Calculated properties

When MoPdSi in F-43m is calculated with PBEsol, the volume is 16.7 Å³ per atom.